DFT results

hexagonal K1 O2 Y1 (space group #194) by DFT (PBEsol) (remark: without LO-TO splitting) -> highest zone-center phonon frequency 507 cm⁻¹
trigonal Cd1 Mg2 O4 Zn1 (space group #156) by PET-OMat-S (machine-learned potential) (remark: without LO-TO splitting) -> highest zone-center phonon frequency 604 cm⁻¹
HfZr2S4Se2 (space group P-3m1) by BEEF-vdW (remark: without LO-TO splitting) -> highest zone-center phonon frequency 318 cm⁻¹
trigonal Al2 Se5 Zn2 (space group #164) by rVV10 -> volume 23.5 Å³ per atom